{"compound": "trigonal Rh2Co3Ni", "space_group": "P3m1, #156", "system": "(11-20)-oriented surface, 6.4 Å thick film", "method": "HSE06", "remark": "doubtful: it includes the strain energy of another functional's geometry", "surface energy σ [J/m^2]": 1.92}
{"compound": "orthorhombic BeGeN2", "space_group": "Pna21, #33", "system": "(100)-oriented surface, 12.9 Å thick film", "method": "optB86b-vdW", "remark": "doubtful: it includes the strain energy of another functional's geometry", "surface energy σ [J/m^2]": 2.36}